DFT results

formula  symmetry  system  method  n(589 nm) with excitonic effects  observed
Sr2TlInCl6  R3  -  G0W0+BSE  1.922  -
4H-zinc sulphide  -  at 5 GPa  G0W0+BSE  2.475  ZnS (phase not stated) at ambient pressure: refractive index = 2.35 (at 589 nm, 293 K)
MgCdZn2S4  P-42m  +1% biaxial strain in the (001) plane  HSE06+BSE  2.575  -
CaNa2S2  P-3m1  -  HSE06+BSE  2.284  -
MgZnO2  Pmmn  -  HSE06+BSE  1.959  -
InCdF3  Pm-3m  on the lattice of InZnF3  G0W0+BSE  1.999  -
rhombohedral perovskite lanthanum gallate  -  +1.2% biaxial strain in the (0001) plane  HSE06+BSE  2.189  -
ScBiO3  Cc  -  HSE06+BSE  2.553  -
magnesium metasilicate ilmenite  -  +6.75% shear strain between [11-20] and [0001]  HSE06+BSE  1.790  unstrained MgSiO3 (clinoenstatite, P21/c): refractive index = 1.66 (at 589 nm)
GaAl3N4  R-3m  -2% biaxial strain in the (0001) plane  HSE06+BSE  2.329  -
KLuO2  P63/mmc  +6.75% shear strain between [1-100] and [11-20]  HSE06+BSE  1.980  -
RbTlI2  R3m  -  HSE06+BSE  2.273  -